Calculated properties

SevenNet-0 (machine-learned potential) run on Ti4Fe2CN (No. 164) finished: arithmetic mean of the Voigt and Reuss shear moduli = 67.54 GPa, E_Hill = 176.7 GPa, elastic constant C11 = 261.2 GPa, elastic constant C12 = 128.2 GPa, elastic constant C13 = 96.85 GPa, elastic constant C33 = 224.9 GPa